First-principles data

ωB97X-D3(BJ) run on vapor-phase oxidative addition (OA) step NiCl2 + H2S → NiH(SH)Cl2 (remark: spin-contaminated; a species has a lower, rearranged form) finished: charge on the nickel centre in the product by Hirshfeld partitioning = 0.20 e